r2SCAN+rVV10 predicts that AgBrCl (I4/mmm) has a density of 4.74 g/cm³, an energy above competing phases of 103 meV/atom and a cohesive energy of 2.35 eV/atom. r²SCAN predicts that Nb₃TcH₈ (Pm3̄m) has a computed band gap of 0.0 eV. the learned potential PET-MAD, at its own relaxed structure and not DFT's gives La₃Ge₂I₃ (C2/m) a volume in a learned potential, at its own relaxed structure of 33.64 Å³ per atom, a formation energy in a learned potential, at its own relaxed structures of -1.365 eV per atom and an energy above rivals in a learned potential, at its own relaxed structures of 57 meV per atom. DD-r2SCANH with spin-orbit coupling predicts that Li₇TaO₄F₄ (I4/mmm) has an excess of the least direct gap over the band gap by DD-r2SCANH of 0.16 eV. r2SCAN, of the electrons alone, at long wavelengths gives PbICl (Pnma) a birefringence of 0.097 and a refractive index of 2.578. r2SCAN+rVV10 gives CsBaI₃ (P4/nmm) a formation energy of -1.9 eV/atom. r2SCAN, of the electrons alone, at long wavelengths gives LiNbRhTl (F4̄3m) a refractive index of 5.040 and a birefringence of 0.000. r2SCAN+rVV10, averaged at 300 K predicts that Cd₇In₂Te₁₀ (C2) has a mean hole mass of 0.63 mₑ.